an NMR calculation (GIPAW in PBEsol) gives barium palladium fluoride (BaPdF4) [I4/mcm] (element: F) a largest span of ¹⁹F's shielding of 653 ppm.